DFT results

| crystal | symmetry | system | method | percentage ratio of third-order to harmonic forces under classical thermal sampling | Γ_4ph as a percentage of Γ_total for heat-carrying phonons | Wigner coherence term as a percentage of total κL |
|---|---|---|---|---|---|---|
| rhombohedral BaSr2(PO4)2 | No. 166 | calculated at 300 K | DFT-r2SCAN | 14 | 17 | 16 |
| double perovskite LiSm2OsO6 | - | calculated at 600 K | DFT-r2SCAN | 22 | 13 | 26 |
| tetragonal Hg2SnSe4 (mercury tin selenide) | No. 82 | calculated at 300 K | r2SCAN+rVV10 | 22 | 21 | 7 |
| triclinic ZnInAlTe2Se2 | No. 1 | calculated at 300 K | r2SCAN+rVV10 | 19 | 8 | 1 |